1. C₈H₉CoNO₆ (P-1, #2): r2SCAN+rVV10 shifted to the HSE06 gap direct absorption edge (α = 1 μm⁻¹) 4.03 eV, calculated onset–gap separation (E_onset − E_gap) 0.33 eV, direct absorption edge (α = 10 μm⁻¹) 5.04 eV, direct contribution to the absorption coefficient at 589 nm 0.00 per μm, ideal PCE at 0.5 μm absorber thickness (direct transitions only) 0.1 %
2. Ba(N₃)Br (P2₁/m, #11): r2SCAN shifted to the HSE06 gap direct absorption edge (α = 1 μm⁻¹) 5.42 eV, calculated onset–gap separation (E_onset − E_gap) 0.22 eV, direct absorption edge (α = 10 μm⁻¹) 5.73 eV, direct contribution to the absorption coefficient at 589 nm 0.00 per μm, ideal PCE at 0.5 μm absorber thickness (direct transitions only) 0.0 %
3. Cs3Sr2US6 (C2/m): r2SCAN+rVV10 shifted to the HSE06 gap direct absorption edge (α = 1 μm⁻¹) 3.56 eV, calculated onset–gap separation (E_onset − E_gap) 0.73 eV, direct absorption edge (α = 10 μm⁻¹) 3.75 eV, direct contribution to the absorption coefficient at 589 nm 0.00 per μm, ideal PCE at 0.5 μm absorber thickness (direct transitions only) 1.4 %
4. Ba₃PbZr₂O₉ (P-3m1, #164): r2SCAN shifted to the HSE06 gap direct absorption edge (α = 1 μm⁻¹) 4.88 eV, calculated onset–gap separation (E_onset − E_gap) 0.48 eV, direct absorption edge (α = 10 μm⁻¹) 5.03 eV, direct contribution to the absorption coefficient at 589 nm 0.00 per μm, ideal PCE at 0.5 μm absorber thickness (direct transitions only) 0.0 %
5. Li₃Ca₂US₆ (C2/m, #12): r2SCAN shifted to the HSE06 gap direct absorption edge (α = 1 μm⁻¹) 3.64 eV, calculated onset–gap separation (E_onset − E_gap) 0.68 eV, direct absorption edge (α = 10 μm⁻¹) 3.80 eV, direct contribution to the absorption coefficient at 589 nm 0.00 per μm, ideal PCE at 0.5 μm absorber thickness (direct transitions only) 2.0 %
6. MnCrGeF₆ (Cc, #9): r2SCAN+U shifted to the HSE06 gap direct absorption edge (α = 1 μm⁻¹) 4.95 eV, calculated onset–gap separation (E_onset − E_gap) 0.44 eV, direct absorption edge (α = 10 μm⁻¹) 6.07 eV, direct contribution to the absorption coefficient at 589 nm 0.00 per μm, ideal PCE at 0.5 μm absorber thickness (direct transitions only) 0.0 %
7. KTlH₂Cl₄ (I422, #97): r2SCAN shifted to the HSE06 gap direct absorption edge (α = 1 μm⁻¹) 5.16 eV, calculated onset–gap separation (E_onset − E_gap) 0.12 eV, direct absorption edge (α = 10 μm⁻¹) 5.57 eV, direct contribution to the absorption coefficient at 589 nm 0.00 per μm, ideal PCE at 0.5 μm absorber thickness (direct transitions only) 0.0 %
8. BiIrBr₆ (C2, #5): r2SCAN+rVV10 shifted to the HSE06 gap direct absorption edge (α = 1 μm⁻¹) 2.83 eV, calculated onset–gap separation (E_onset − E_gap) 0.27 eV, direct absorption edge (α = 10 μm⁻¹) 3.94 eV, direct contribution to the absorption coefficient at 589 nm 0.00 per μm, ideal PCE at 0.5 μm absorber thickness (direct transitions only) 6.0 %
9. ordered Ba₀.₅Ca₀.₅MnCl₄ (P-3, #147): r2SCAN+U+rVV10 shifted to the HSE06 gap direct absorption edge (α = 1 μm⁻¹) 5.61 eV, calculated onset–gap separation (E_onset − E_gap) 0.16 eV, direct absorption edge (α = 10 μm⁻¹) 6.48 eV, direct contribution to the absorption coefficient at 589 nm 0.00 per μm, ideal PCE at 0.5 μm absorber thickness (direct transitions only) 0.0 %
10. Rb₃K₃PbBr₈ (R-3m, #166): r2SCAN shifted to the HSE06 gap with spin–orbit coupling direct absorption edge (α = 1 μm⁻¹) 4.20 eV, calculated onset–gap separation (E_onset − E_gap) 0.12 eV, direct absorption edge (α = 10 μm⁻¹) 4.20 eV, direct contribution to the absorption coefficient at 589 nm 0.00 per μm, ideal PCE at 0.5 μm absorber thickness (direct transitions only) 0.0 %
11. Rb₃PrNd₂S₆ (C2/m, #12): r2SCAN+rVV10 shifted to the HSE06 gap (remark: 4f levels left out) direct absorption edge (α = 1 μm⁻¹) 3.56 eV, calculated onset–gap separation (E_onset − E_gap) 0.44 eV, direct absorption edge (α = 10 μm⁻¹) 3.67 eV, direct contribution to the absorption coefficient at 589 nm 0.00 per μm, ideal PCE at 0.5 μm absorber thickness (direct transitions only) 0.9 %
12. C16H28Cl2Pt (P-1): r2SCAN+rVV10 shifted to the HSE06 gap direct absorption edge (α = 1 μm⁻¹) 3.96 eV, calculated onset–gap separation (E_onset − E_gap) 0.03 eV, direct absorption edge (α = 10 μm⁻¹) 4.81 eV, direct contribution to the absorption coefficient at 589 nm 0.00 per μm, ideal PCE at 0.5 μm absorber thickness (direct transitions only) 0.0 %
13. C₅H₄MnN₂O₅ (P2₁, #4): r2SCAN+rVV10 shifted to the HSE06 gap direct absorption edge (α = 1 μm⁻¹) 3.55 eV, calculated onset–gap separation (E_onset − E_gap) 0.04 eV, direct absorption edge (α = 10 μm⁻¹) 3.79 eV, direct contribution to the absorption coefficient at 589 nm 0.00 per μm, ideal PCE at 0.5 μm absorber thickness (direct transitions only) 1.0 %
14. C11H7Cl2NS (P21): r2SCAN+rVV10 shifted to the HSE06 gap direct absorption edge (α = 1 μm⁻¹) 4.40 eV, calculated onset–gap separation (E_onset − E_gap) 0.11 eV, direct absorption edge (α = 10 μm⁻¹) 4.40 eV, direct contribution to the absorption coefficient at 589 nm 0.00 per μm, ideal PCE at 0.5 μm absorber thickness (direct transitions only) 0.0 %
15. Ag₃ReCl₇ (Cm, #8): r2SCAN+rVV10 shifted to the HSE06 gap direct absorption edge (α = 1 μm⁻¹) 2.78 eV, calculated onset–gap separation (E_onset − E_gap) 0.14 eV, direct absorption edge (α = 10 μm⁻¹) 3.13 eV, direct contribution to the absorption coefficient at 589 nm 0.00 per μm, ideal PCE at 0.5 μm absorber thickness (direct transitions only) 6.9 %
16. NpHICl (R3m, #160): r2SCAN+rVV10 shifted to the HSE06 gap direct absorption edge (α = 1 μm⁻¹) 3.46 eV, calculated onset–gap separation (E_onset − E_gap) 0.00 eV, direct absorption edge (α = 10 μm⁻¹) 3.47 eV, direct contribution to the absorption coefficient at 589 nm 0.00 per μm, ideal PCE at 0.5 μm absorber thickness (direct transitions only) 1.4 %
17. orthorhombic perovskite terbium cobaltite: r2SCAN+U shifted to the HSE06 gap (remark: 4f levels left out) direct absorption edge (α = 1 μm⁻¹) 3.24 eV, calculated onset–gap separation (E_onset − E_gap) 0.12 eV, direct absorption edge (α = 10 μm⁻¹) 3.45 eV, direct contribution to the absorption coefficient at 589 nm 0.00 per μm, ideal PCE at 0.5 μm absorber thickness (direct transitions only) 2.6 %
18. Ba2Hg(BO3)2 (C2/m): r2SCAN shifted to the HSE06 gap direct absorption edge (α = 1 μm⁻¹) 3.95 eV, calculated onset–gap separation (E_onset − E_gap) 1.00 eV, direct absorption edge (α = 10 μm⁻¹) 4.93 eV, direct contribution to the absorption coefficient at 589 nm 0.00 per μm, ideal PCE at 0.5 μm absorber thickness (direct transitions only) 0.3 %
19. CaPbLa₂O₆ (R3, #146): r2SCAN shifted to the HSE06 gap direct absorption edge (α = 1 μm⁻¹) 4.15 eV, calculated onset–gap separation (E_onset − E_gap) 0.37 eV, direct absorption edge (α = 10 μm⁻¹) 4.26 eV, direct contribution to the absorption coefficient at 589 nm 0.00 per μm, ideal PCE at 0.5 μm absorber thickness (direct transitions only) 0.0 %
20. (NH₄)₂Nd₂(CO₃)(C₂O₄)₃·2H₂O (P-1, #2): r2SCAN+rVV10 shifted to the HSE06 gap (remark: 4f levels left out) direct absorption edge (α = 1 μm⁻¹) 5.15 eV, calculated onset–gap separation (E_onset − E_gap) 0.23 eV, direct absorption edge (α = 10 μm⁻¹) 6.24 eV, direct contribution to the absorption coefficient at 589 nm 0.00 per μm, ideal PCE at 0.5 μm absorber thickness (direct transitions only) 0.0 %
21. C₆H₁₃Cl₂NO (P-1, #2): r2SCAN+rVV10 shifted to the HSE06 gap direct absorption edge (α = 1 μm⁻¹) 6.60 eV, calculated onset–gap separation (E_onset − E_gap) 0.20 eV, direct absorption edge (α = 10 μm⁻¹) 7.74 eV, direct contribution to the absorption coefficient at 589 nm 0.00 per μm, ideal PCE at 0.5 μm absorber thickness (direct transitions only) 0.0 %
22. Rb2NaInO3 (Cmme): r2SCAN shifted to the HSE06 gap direct absorption edge (α = 1 μm⁻¹) 3.29 eV, calculated onset–gap separation (E_onset − E_gap) 0.05 eV, direct absorption edge (α = 10 μm⁻¹) 3.99 eV, direct contribution to the absorption coefficient at 589 nm 0.00 per μm, ideal PCE at 0.5 μm absorber thickness (direct transitions only) 2.3 %
23. YAcUO₆ (P-31c, #163): r2SCAN shifted to the HSE06 gap direct absorption edge (α = 1 μm⁻¹) 4.27 eV, calculated onset–gap separation (E_onset − E_gap) 0.25 eV, direct absorption edge (α = 10 μm⁻¹) 4.96 eV, direct contribution to the absorption coefficient at 589 nm 0.00 per μm, ideal PCE at 0.5 μm absorber thickness (direct transitions only) 0.0 %
24. BaCmCl5 (C2/c): r2SCAN+rVV10 shifted to the HSE06 gap direct absorption edge (α = 1 μm⁻¹) 5.58 eV, calculated onset–gap separation (E_onset − E_gap) 0.17 eV, direct absorption edge (α = 10 μm⁻¹) 5.99 eV, direct contribution to the absorption coefficient at 589 nm 0.00 per μm, ideal PCE at 0.5 μm absorber thickness (direct transitions only) 0.0 %
25. Na₃HoI₆ (C2, #5): r2SCAN+rVV10 shifted to the HSE06 gap (remark: 4f levels left out) direct absorption edge (α = 1 μm⁻¹) 4.57 eV, calculated onset–gap separation (E_onset − E_gap) 0.22 eV, direct absorption edge (α = 10 μm⁻¹) 4.71 eV, direct contribution to the absorption coefficient at 589 nm 0.00 per μm, ideal PCE at 0.5 μm absorber thickness (direct transitions only) 0.0 %
26. Sc₂MoO₆ (P4₂/mnm, #136): r2SCAN shifted to the HSE06 gap direct absorption edge (α = 1 μm⁻¹) 3.49 eV, calculated onset–gap separation (E_onset − E_gap) 0.40 eV, direct absorption edge (α = 10 μm⁻¹) 3.66 eV, direct contribution to the absorption coefficient at 589 nm 0.00 per μm, ideal PCE at 0.5 μm absorber thickness (direct transitions only) 1.6 %
27. CaPb2SnBr8 (P2/m): r2SCAN shifted to the HSE06 gap with spin–orbit coupling direct absorption edge (α = 1 μm⁻¹) 2.89 eV, calculated onset–gap separation (E_onset − E_gap) 0.32 eV, direct absorption edge (α = 10 μm⁻¹) 3.03 eV, direct contribution to the absorption coefficient at 589 nm 0.00 per μm, ideal PCE at 0.5 μm absorber thickness (direct transitions only) 5.1 %
28. Sr₂GeS₄ (Pnma, #62): r2SCAN+rVV10 shifted to the HSE06 gap direct absorption edge (α = 1 μm⁻¹) 4.03 eV, calculated onset–gap separation (E_onset − E_gap) 0.30 eV, direct absorption edge (α = 10 μm⁻¹) 4.24 eV, direct contribution to the absorption coefficient at 589 nm 0.00 per μm, ideal PCE at 0.5 μm absorber thickness (direct transitions only) 0.1 %
29. Ca2LaFe3O8 (Pmc21): r2SCAN+U shifted to the HSE06 gap direct absorption edge (α = 1 μm⁻¹) 3.69 eV, calculated onset–gap separation (E_onset − E_gap) 0.22 eV, direct absorption edge (α = 10 μm⁻¹) 4.14 eV, direct contribution to the absorption coefficient at 589 nm 0.00 per μm, ideal PCE at 0.5 μm absorber thickness (direct transitions only) 0.6 %
30. Na₂Ag₃F₈ (P-1, #2): r2SCAN shifted to the HSE06 gap direct absorption edge (α = 1 μm⁻¹) 2.80 eV, calculated onset–gap separation (E_onset − E_gap) 0.08 eV, direct absorption edge (α = 10 μm⁻¹) 3.03 eV, direct contribution to the absorption coefficient at 589 nm 0.00 per μm, ideal PCE at 0.5 μm absorber thickness (direct transitions only) 6.5 %
31. ZnSn₂F₆ (P2₁/c, #14): r2SCAN shifted to the HSE06 gap direct absorption edge (α = 1 μm⁻¹) 5.28 eV, calculated onset–gap separation (E_onset − E_gap) 0.16 eV, direct absorption edge (α = 10 μm⁻¹) 5.41 eV, direct contribution to the absorption coefficient at 589 nm 0.00 per μm, ideal PCE at 0.5 μm absorber thickness (direct transitions only) 0.0 %
32. C₂H₄N₈O₂Rb₂ (P2₁/c, #14): r2SCAN+rVV10 shifted to the HSE06 gap direct absorption edge (α = 1 μm⁻¹) 5.69 eV, calculated onset–gap separation (E_onset − E_gap) 0.36 eV, direct absorption edge (α = 10 μm⁻¹) 5.69 eV, direct contribution to the absorption coefficient at 589 nm 0.00 per μm, ideal PCE at 0.5 μm absorber thickness (direct transitions only) 0.0 %